crystal	space group	case	functional	remark	result
monoclinic In₂Se	C2/m	-	PBEsol	-	average distance from the Se site to its 5 nearest neighbors 2.870 angstrom
tetragonal Pt₃Fe	I4/mmm	-	HSE06	-	calculated bandgap 0.00 eV
cubic TiSiO₄	F4̄3m	-	PBEsol	-	Voigt-Reuss-Hill Poisson ratio ν_VRH 0.397; longitudinal acoustic velocity (polycrystalline average) 8.968 km s⁻¹; shear sound speed (polycrystalline) 3.701 km s⁻¹; θD^el 455.0 K
hexagonal MoZnN₂	P6₃/mmc	-	PBEsol	-	Hill shear modulus 114.4 GPa; E_Hill 301.5 GPa; elastic tensor component C11 530.6 GPa; elastic tensor component C12 201.3 GPa; elastic tensor component C13 137.4 GPa
trigonal V₅Hf	P3̄m1	-	PBEsol	doubtful	resistivity ρ at 300 K 124.4 uOhm cm
tetragonal Zn₃AuPd₂	P4/mmm	pressurized to 10 GPa	HSE06	-	calculated bandgap 0.00 eV
Y3LuNi4Sb4	P-43m	-	HSE06	-	calculated bandgap 0.43 eV
orthorhombic Mg₂BaSeS₂	Immm	+3% axial strain along [001] at fixed cross-section	HSE06	-	calculated bandgap 2.75 eV
tetragonal YCaSe₂	P4/mmm	-	r2SCAN	-	mean atomic volume 24.7 Å³ per atom
rhombohedral LaGe₂	R3̄m	-	HSE06	-	DOS within ~0.2 eV of EF 0.488 states/eV per atom; mean Fermi speed 5.527 10⁵ m/s
monoclinic Ag₂GeS₃	Cc	-	PBEsol	-	B0 62 GPa
tetragonal ordered ZrIn₀.₅Al₀.₅	P4/mmm	-	SG4	without LO-TO splitting	maximum zone-center phonon frequency (no LO-TO splitting) 307 cm-1
monoclinic Mo₃Zr₃C₄	C2	-	PBEsol	without LO-TO splitting	maximum zone-center phonon frequency (no LO-TO splitting) 707 cm-1
cubic BaCl₂	Fm3̄m	-	revTPSS	-	calculated bandgap 5.93 eV
monoclinic Ga₂InP₃	C2/m	-	r2SCAN	-	lowest Γ-point phonon frequency excluding acoustic modes (imaginary reported as negative) 57.76 cm-1; κl,avg (300 K) 24.00 W/m-K; average κL at room temperature (isotopically pure) 24.32 W/m-K
tetragonal Sn₄Sr	I4/mmm	-	PET-MAD-S 1.6 (machine-learned potential)	-	formation energy -0.18 eV per atom
tetragonal ordered Sc₀.₅Ga₀.₂₅Al₀.₂₅N	P4/mmm	(001) in-plane biaxial strain of +1.2%	HSE06	-	calculated bandgap 1.55 eV
hexagonal PdNbGe	P6̄m2	cell parameters taken from HfPdGe	PBEsol	-	DOS within ~0.2 eV of EF 0.735 states/eV per atom; mean Fermi speed 2.906 10⁵ m/s; direction-averaged Drude plasma frequency 3.700 eV; ħω_p,ab 3.486 eV; unscreened plasma frequency along c 4.094 eV; bulk resistivity × MFP, directional mean 12.67 10⁻¹⁶ Ω m²
NaTlAg2Te2	P-3m1	-	B1WC	-	calculated bandgap 1.08 eV
tetragonal CuAuPt₂	P4/mmm	-	PBEsol	-	bulk resistivity × MFP, directional mean 7.091 10⁻¹⁶ Ω m²; basal-plane ρλ 6.355 10⁻¹⁶ Ω m²; ρ0 × λ (∥ c) 9.227 10⁻¹⁶ Ω m²; Voigt-Reuss-Hill Poisson ratio ν_VRH 0.393; longitudinal acoustic velocity (polycrystalline average) 4.005 km s⁻¹; shear sound speed (polycrystalline) 1.680 km s⁻¹
orthorhombic Ag₃LiO₂	Amm2	-	HSE06	-	direction-averaged hole mass mh (harmonic mean) 0.460 m_e; Γ-point frequency of the computational cell's topmost phonon branch 588.8 cm-1
monoclinic ordered Ba₁.₅Sr₀.₅CdSb₂	Cm	-	r2SCAN	-	me* 0.31 m_e
orthorhombic NbTa₂HfC₄	Pmmm	-	PET-OMAD-S (machine-learned potential)	-	lowest Γ-point phonon frequency excluding acoustic modes (imaginary reported as negative) 85.86 cm-1
SrInClBr2	P21/m	-	r2SCAN	doubtful: two programs disagree under PBEsol	direction-averaged hole mass mh (harmonic mean) 4.849 m_e
monoclinic CoK₂F₂Br₂	C2/m	(001) in-plane biaxial strain of +1%	HSE06	without LO-TO splitting	maximum zone-center phonon frequency (no LO-TO splitting) 463 cm-1
tetragonal Ru₂LaSi₂N	I4/mmm	-	SevenNet-l3i5 (machine-learned potential)	-	mean atomic volume 16.6 Å³ per atom
YSc2	R-3m	-	rSCAN	-	mean atomic volume 27.3 Å³ per atom
monoclinic ZnSr₂O₂I₂	C2/m	-	HLE16	-	mean electronic dielectric constant ε∞ 3.327; long-wavelength index of refraction (isotropic average) 1.824
trigonal SnLiRbCl₆	P312	(0001) in-plane biaxial strain of +0.8%	r2SCAN	-	energy relative to the unstrained structure 0.346 meV atom⁻¹; direction-averaged in-plane stress σip (positive for tension) 0.224 GPa
rhombohedral AuCs₂F	R3̄m	-	vdW-DF2	-	elastic tensor component C13 16.78 GPa; elastic tensor component C33 30.81 GPa; elastic tensor component C44 13.72 GPa; Voigt-Reuss-Hill Poisson ratio ν_VRH 0.340; longitudinal acoustic velocity (polycrystalline average) 2.353 km s⁻¹; shear sound speed (polycrystalline) 1.159 km s⁻¹
monoclinic ordered Sr₀.₅Ca₀.₅I₀.₇₅Br₁.₂₅	Cm	-	HSE06+D3	-	calculated bandgap 5.23 eV
orthorhombic AuPtIrTi	Pmmm	-	PBEsol	-	formation energy -0.57 eV per atom